DFT results

r2SCAN on r2SCAN+rVV10 geometries gives a Cl atom (in Cl3Hf; bonded to Hf; one of 2 alike) of the adsorbed product of the step O-H* + HfCl4 → O-HfCl3* + HCl on amorphous HfO2 with 6.7 OH per nm² (coverage 0.84 per nm²) (remark: one small patch, and a learned potential made the glass; the product may have lower forms) a Q_Bader of Cl (ground state) of -0.65 e, a Q_Bader of Cl (final state, incl. core-hole charge) of 0.10 e, an extra electrons in the adsorbate's Bader volumes with the core hole relative to the ground state (overestimate of charge transfer) of 0.21 and a range (max − min) of Cl 2p3/2 shifts over like atoms in the initial-state approximation of 0.34 eV.
r2SCAN on r2SCAN+rVV10 geometries gives a Cl atom (bonded to Al; one of 3 alike) of intact adsorbed AlCl3 on α-cristobalite SiO₂ (101) with a trimethylsiloxy grafting density of 2.4 nm⁻² and a surface OH density of 2.4 nm⁻² (coverage 0.61 × 10¹⁴ cm⁻²) (remark: one of several forms of this termination) a Q_Bader of Cl (ground state) of -0.80 e, a Q_Bader of Cl (final state, incl. core-hole charge) of 0.03 e, an extra electrons in the adsorbate's Bader volumes with the core hole relative to the ground state (overestimate of charge transfer) of 0.09 and a range (max − min) of Cl 2p3/2 shifts over like atoms in the initial-state approximation of 0.22 eV.
r2SCAN on r2SCAN+rVV10 geometries predicts that a Cl atom (bonded to Si, and to Ru of the surface) of intact adsorbed SiCl4 on Ru(0001) surface with a 1/4 ML p(2×2) oxygen adlayer in hcp hollow sites (coverage 0.99 × 10¹⁴ cm⁻²) (remark: at best metastable, as a reacted form is lower) has a Q_Bader of Cl (ground state) of -0.71 e, a Q_Bader of Cl (final state, incl. core-hole charge) of -0.12 e and an extra electrons in the adsorbate's Bader volumes with the core hole relative to the ground state (overestimate of charge transfer) of 0.45.
r2SCAN on r2SCAN+rVV10 geometries predicts that a Cl atom (bonded to Ti, and to Al of the surface; Cl-Ti 2.66 Å, Cl-surface Al 2.30 Å) of intact adsorbed TiCl4 on amorphous Al2O3 with 7.2 F per nm² (coverage 0.90 per nm²) (remark: one small patch, and a learned potential made the glass; the surface is metastable, as it has a lower form; partly dissociated, with a bond stretched by over 18%; a bond of the surface opens) has a Q_Bader of Cl (ground state) of -0.79 e, a Q_Bader of Cl (final state, incl. core-hole charge) of -0.05 e and an extra electrons in the adsorbate's Bader volumes with the core hole relative to the ground state (overestimate of charge transfer) of 0.19.
r2SCAN on r2SCAN+rVV10 geometries gives a Cl atom (in Cl2Si; bonded to Si) of reacted Si2Cl6 (split into Cl2Si (on Ir and O), Cl3OSi (with O from the slab, on Ir) and Cl (on Ir)) on Ir(111), with a quarter layer of O in fcc hollows (2×2) (coverage 0.98 per nm²) (remark: other products may be lower) a Q_Bader of Cl (ground state) of -0.73 e, a Q_Bader of Cl (final state, incl. core-hole charge) of -0.02 e and an extra electrons in the adsorbate's Bader volumes with the core hole relative to the ground state (overestimate of charge transfer) of 0.78.
r2SCAN on r2SCAN+rVV10 geometries predicts that a Cl atom (in Cl3Hf; bonded to Hf) of the adsorbed product of the step HfCl4 → HfCl3* + Cl* on Mo(110) slab with a p(2×1) array of O adatoms in threefold-coordinated hollows (½ monolayer) (coverage 0.89 × 10¹⁴ cm⁻²) (remark: the product may have lower forms) has a Q_Bader of Cl (ground state) of -0.61 e, a Q_Bader of Cl (final state, incl. core-hole charge) of 0.05 e and an extra electrons in the adsorbate's Bader volumes with the core hole relative to the ground state (overestimate of charge transfer) of 0.65.